Calculated properties

WZ indium monophosphide was studied in PBE+D3, where its E_form equals -0.25 eV/atom. Measurements on InP (F-43m) find a formation enthalpy of -22 kcal/mol. A two-dimensional crystal of Mo3TaSe5S3 was studied in r2SCAN (remark: doubtful: it includes the strain energy of another functional's geometry), where its E_form equals -0.85 eV/atom. TlNaGeF6 (F-43m) was studied in PBEsol, where its E_form equals -2.46 eV/atom. ZrW2TaSeS7 (Pm) was studied in r2SCAN+D3(BJ), where its E_form equals -1.10 eV/atom. Within PET-OMat-S (machine-learned potential), Bi2Se2S (Pnma) is found to have an E_form of -0.35 eV/atom. Within MACE-MPA-0 (machine-learned potential), intermetallic CoRh3Ag2Cu2 (P1) is found to have an E_form of 0.19 eV/atom. Within PET-MAD-S 1.6+D3(BJ) (machine-learned potential), CdZnTe2 (I-42d) is found to have an E_form of -0.55 eV/atom. titanium chromium nitride (Ti3Cr2N5) (C2/m) was studied in PBE, where its E_form equals -1.32 eV/atom. Within MACE-MPA-0 (machine-learned potential), MnPS3 (C2/m) (remark: not the ground state; doubtful: it includes the strain energy of another functional's geometry) is found to have an E_form of -0.40 eV/atom. Within PBEsol, GaAl3Ta2Sc2Si4 (C2) (remark: doubtful: it includes the strain energy of another functional's geometry) is found to have an E_form of -0.33 eV/atom. Within LDA, a two-dimensional crystal of scandium aluminum selenide (ScAlSe3) (P3m1) (1 monolayer) is found to have an E_form of -1.23 eV/atom. La3Sc (Pm-3m) was studied in PBEsol, where its E_form equals 0.03 eV/atom.